First-principles data

Crystal  Symmetry  expt.  Method  Calculated least direct gap with spin-orbit coupling [eV]
In2Te3  P61  In2Te3 (F-43m): smallest direct gap 1.14 eV (298 K)  r²SCAN+rVV10  1.01